Simulation summary

At the GGA-PBEsol level, Sr₂IrO₄ (I4/mmm, No. 139) shows a net spin moment of 0.00 Bohr magnetons per atom. In the lab, Sr2IrO4 (I41/acd) shows a saturation moment per atom of 0.0071 μB (polycrystal, 5 K, weak ferromagnet, value at 70 kOe, magnetometry).